BEEF-vdW gives VZnHgGa (Pmmm) an electronic density of states near the Fermi level (within about 0.4 eV) of 0.657 states/eV per atom.

PBEsol predicts that a (11$\bar{2}$0) slab of LaPtSbO$_{6}$ (P312) (10.5 Å slab) has an ionisation energy of 5.94 eV.

PBEsol predicts that the (100) surface of Zr4NiS8 (C2/m) (8.4 Å film) has a mean nearest-neighbour distance of 2.400 Å, an extent of the slab's atomic coordinates along the surface normal of 7.912 Å and a min. internuclear distance of 2.290 Å.

r2SCAN predicts that Pb substituting for Ta in TaNb2VN4 (Pmm2) (1 in 4) has an energy of substitution of 7.90 eV.

PBEsol gives Zr$_{3}$Ta$_{2}$Ti$_{3}$Si$_{8}$ (Pm) an electronic density of states near the Fermi level (within about 0.4 eV) of 0.470 states/eV per atom.

HSE06 predicts that neutral interstitial H in RbLiTe (P4/nmm) (48-atom host supercell) has a calculated largest eigenvalue gap in the neighborhood of the Fermi level of 2.100 eV, a calculated occupied-unoccupied gap of 0.993 eV and a cell spin magnetic moment of 1 Bohr magnetons.

PBEsol gives Zr replacing Sc (site 1 of 3) in scandium(III) sulfide (R$\bar{3}$) (sublattice concentration 1/12) a calculated largest eigenvalue gap in the neighborhood of the Fermi level of 1.052 eV and a calculated occupied-unoccupied gap of 0.000 eV. When undoped Sc2S3 (Fddd) is measured, the band gap is 2.8 eV.

PET-MAD-S 1.6 (machine-learned potential) predicts that SnCd3Se4 (I-42m) has a c$_{11}$ of 51.18 GPa, a c$_{12}$ of 40.70 GPa, a c$_{13}$ of 40.71 GPa, a c$_{33}$ of 49.00 GPa, a c$_{44}$ of -11.40 GPa and a highest Gamma-point phonon wavenumber of the calculated cell of 172.9 cm-1.

r2SCAN gives Cd replacing Zn in VNi$_{2}$Zn (P4/mmm) (sublattice concentration 1/8) an energy of substitution of 1.14 eV.

HSE06 predicts that a (001) slab of wolframite-type iron vanadate (P2/c) (7.1 Å slab) (remark: not the ground state) has a calculated energy gap of 2.25 eV. In experiments on bulk FeVO4 (P-1), the optical gap is 2.1 eV.

HSE06 gives a (110) slab of NbW$_{4}$Mo$_{5}$ (P4/mmm) (8.9 Å slab) an electronic density of states near the Fermi level (within about 0.2 eV) of 0.551 states/eV per atom.

PET-MAD-S 1.6 (machine-learned potential) predicts that PbSiGe$_{16}$C$_{2}$ (Pm) has a shear sound speed (polycrystalline) of 2.657 km/s and an elastic Debye temperature θ$_{D}$ of 317.2 K.

WC predicts that the (010) surface of HfZr2Rh2NiAl3 (Amm2) (12.1 Å film) has an E$_{vac}$ − E$_{F}$ of 3.48 eV.

HSE06 predicts that a (110) film of RuPtNi2Al2 (about 8 Å thick) has an E$_{vac}$ − E$_{F}$ of 4.83 eV.

HSE06 predicts that Al replacing Zn in YZnGa (P6$_{3}$mc) (sublattice concentration 1/8) has an electronic density of states near the Fermi level (within about 0.4 eV) of 0.240 states/eV per atom.

PBEsol gives a (010) slab of Sc$_{5}$TiAs$_{6}$ (C2/m) (11.4 Å slab) an electronic density of states near the Fermi level (within about 0.2 eV) of 0.325 states/eV per atom.